Computed values

| Crystal | Space group | Case | Functional | Displacement d_max of the most displaced host atom [Å] |
|---|---|---|---|---|
| rhombohedral Sc2Ge2Te5 | R3m, rhombohedral | neutral Ge self-interstitial, 36-atom cell | r2SCAN+rVV10 | 0.199 |
| trigonal Zr6RhAs2 | P31m, trigonal | neutral missing Zr atom (14-fold site), 27-atom cell | r2SCAN | 0.249 |
| Ba2Mg3AlGe4 | P-4m2 | neutral Ba interstitial, 30-atom cell | r2SCAN | 2.698 |
| orthorhombic Mg2CdHgTe4 | Amm2, orthorhombic | neutral Li at an interstitial site, 32-atom cell | r2SCAN | 0.148 |